Simulation summary

Task: estimate the r2SCAN result for RhZnGa [C2/m].
Answer: average atomic basin volume of rhodium from Bader analysis 17.2 Å3, average atomic basin volume of zinc from Bader analysis 12.2 Å3 and average atomic basin volume of gallium from Bader analysis 12.3 Å3

Task: estimate the r²SCAN+U result for MnFeSi2O6 [C2/c].
Answer: effective electron mass in the b direction 0.55 m_e, conduction-band effective mass along the [10−1] axis 0.56 m_e and electron effective mass me* at 24° from the (001) normal 0.68 m_e

Q: What does r2SCAN give for ZrTa5Nb4 [P4/mmm]?
A: The distance between the nearest tantalum and niobium atoms is 2.81 angstrom and the distance between the nearest zirconium and tantalum atoms is 3.04 angstrom.

Q: What does r2SCAN give for Hf3Rh2Zn3 [P-62m]?
A: The plasma energy ħω_p is 3.64 eV, the rms electron group velocity at EF is 4.17 ×10⁵ m/s, the electrical resistivity times electron MFP is 16.7 ×10⁻¹⁶ Ω m², the minimum plasma energy ħω_p is 3.04 eV, the largest intraband plasma frequency is 4.61 eV and the ρ × λ (best axis) is 11.5 ×10⁻¹⁶ Ω m².

Q: What does r2SCAN give for YbCu4Ga8 [I4/mmm]?
A: The mean interband ε″ (800–2500 nm) is 64.

Q: What does r²SCAN+rVV10 give for PtSnS4 [C2/m]?
A: The effective electron mass in the b direction is 0.39 m_e, the electron effective mass along a direction 17° from [10−1] is 0.91 m_e and the electron effective mass along a direction 16° from [101] is 1.8 m_e.

Task: estimate the r2SCAN result for MgNb2Rh3Bi3 [Cc].
Answer: number of 6p electrons per bismuth atom in filled states 3.6 and normalized first moment of the occupied Bi 6p projected density of states about the VBM -3.23 eV

Task: estimate the r²SCAN+rVV10 result for AgS2O6F2 [P-1].
Answer: elastic stiffness C44 13.6 GPa, elastic stiffness C55 10.1 GPa, elastic stiffness C66 9.4 GPa, elastic stiffness C14 7.2 GPa, elastic stiffness C15 1.7 GPa and elastic stiffness C16 -0.9 GPa